First-principles data

Calculations on Ga3Ge2 [R-3m] with r²SCAN+rVV10 yield a density of states within about 0.2 eV of the Fermi energy of 0.432 states/eV per atom.
Calculations on ZrTi3NbN5 [I4mm] (+3% biaxial strain in the (001) plane) with LDA (VWN) yield a density of states within about 0.2 eV of the Fermi energy of 0.478 states/eV per atom.
Calculations on SnTe [R-3m] with DFT-LDA (remark: doubtful) yield a density of states within about 0.2 eV of the Fermi energy of 0.067 states/eV per atom.
Calculations on InGaNSb [P3m1] ((0001) biaxial strain, ε = -1%) with DFT (PBEsol) yield a density of states within about 0.2 eV of the Fermi energy of 0.229 states/eV per atom, an E_strained − E_unstrained of 1.778 meV/atom and an average of the two in-plane principal stresses (tension taken as positive) of -1.258 GPa.
Calculations on Ga2AlInAs3Sb [Pmm2] (-4.5% biaxial strain in the (010) plane) with DFT (PBEsol) yield a density of states within about 0.2 eV of the Fermi energy of 0.095 states/eV per atom and an average of the two in-plane principal stresses (tension taken as positive) of -4.994 GPa.
With LAK, we obtain for Ta₄Ru₂N₃ [C2/m] ((001) biaxial strain, ε = -0.75%) a density of states within about 0.2 eV of the Fermi energy of 0.562 states/eV per atom.
With DFT (PBE), we obtain for Au4AgIn2Sn [Pmm2] a density of states within about 0.2 eV of the Fermi energy of 0.305 states/eV per atom.
With DFT (PBE), we obtain for a sheet of HfSnSe2Te2 (+4% uniaxial strain in its plane, at right angles to a shortest lattice vector) a density of states within about 0.2 eV of the Fermi energy of 0.197 states/eV per atom, an E_strained − E_unstrained of 6.173 meV/atom and a uniaxial stress (tension positive) of 0.380 N/m.